Computed values

| Compound | Space group | Case | Method | Remark | Result |
|---|---|---|---|---|---|
| ordered Mg₀.₇₅Cd₀.₂₅Te | P4̄3m, No. 215 | P atom occupying a Mg lattice site, ordered alloy, under the most favorable growth conditions for the defect, Δμ_P = -0.01 eV and Δμ_Mg = -1.96 eV relative to the elemental phases | r2SCAN+rVV10 with HSE06 band edges | not checked against measurements | defect formation energy at mid-gap 2.16 eV |
| restructured bare β-Si₃N₄(0001) surface | - | one impact of a neutral 25 eV Ar atom, impacting along the normal, with in-plane distances of 1.78 Å from N (0.8 Å below the surface top) and 0.46 Å from Si (1.9 Å below the surface top), at 0 K | r2SCAN molecular dynamics | one trajectory, not a mean | Ar projectile depth at deepest penetration (from the topmost host atom, positive downward) 0.75 angstrom; closest-approach distance r_min of the projectile to any nitrogen atom 1.97 angstrom; closest-approach distance r_min of the projectile to any silicon atom 1.58 angstrom; highest recoil energy among the slab's silicon atoms 4.64 eV; highest recoil energy among the slab's nitrogen atoms 3.02 eV |
| bare amorphous Al2O3 | - | one impact of a neutral 35 eV Ar atom, incident along the normal, aimed at a point 0.1 Å from the highest Al atom, on a line that passes 0.10 Å from Al 0.5 Å below the top and 1.69 Å from O at the top, slab at 0 K, depths below the host's highest atom, negative above it | r2SCAN molecular dynamics | one trajectory, not a mean; a learned potential made the glass | kinetic energy of the substrate at t = 1 fs 0.00 eV; kinetic energy of the substrate at t = 6 fs 0.00 eV; kinetic energy of the substrate at t = 11 fs 0.00 eV; kinetic energy of the substrate at t = 16 fs 0.06 eV; kinetic energy of the substrate at t = 22.3 fs 7.04 eV; kinetic energy of the substrate at t = 46.6 fs 16.80 eV |
| shorted metal-ferroelectric-metal structure of Pca2_1 ZrO₂(001) with W(110) as top and bottom electrodes | - | 8 cation planes thick, bcc W strained to fit the film, abrupt single-domain model, polarization counted from cubic fluorite, with 1/2 O removed for each outermost cation at its top interface, at the bottom electrode | r2SCAN+rVV10 | this method missed its lab check; includes any change in the interface's bonding | electron barrier change ΔΦn upon polarization switching (away from the electrode minus toward it) -0.37 eV; effective screening length of the metal–ferroelectric interface -0.029 angstrom |
| Li-doped ZnSe (F-43m, 6.25% of Zn sites substituted, 1.4×10²¹ cm⁻³) | - | ordered doping, neutral -43m-symmetry centers, lattice parameters constrained to those of the undoped r2SCAN crystal | r²SCAN | not checked against measurements | mean radius R1 of the first coordination shell of Li 2.479 angstrom; Li off-centering distance 0.00 angstrom; average first-nearest-neighbor (1NN) distance at the host site prior to substitution 2.454 angstrom |
| O vacancy with added 2 F near the interface of SiO2 on Si0.75Ge0.25(001) strained to Si | - | within non-crystalline SiO₂, 0.4 Å from interface no. 1 | r²SCAN | one site in one model; not checked against measurements | E_pass (vs. F₂ molecules, EF at Si₀.₇₅Ge₀.₂₅ midgap, exothermic if negative) -8.68 eV; passivation reaction energy (negative if exothermic) from 2 HF, releasing H2 (Fermi level at mid-gap of Si0.75Ge0.25) -3.05 eV |
| an O vacancy with added H near the interface of orthorhombic Hf0.5Zr0.5O2(100) on amorphous Al2O3 | - | 0.7 Å into the amorphous Al2O3 from interface 1 | HISS | one site in one model; a lower structure may be missing; the passivant doesn't stay bonded at the defect; not checked against measurements | binding energy with respect to atomic H (positive = exothermic binding), q = +2 → +2 0.71 eV |
| scission of surface-bound Mo(CH₂CHCH₂)(CO)₂ into surface-bound Mo(CH₂CHCH₂)(CO) and CO on Mo(111) | - | - | optB88-vdW//rev-vdW-DF2 | the same calculation in rev-vdW-DF2 missed its lab check | transition-state energy relative to the adsorbed reactant 0.09 eV |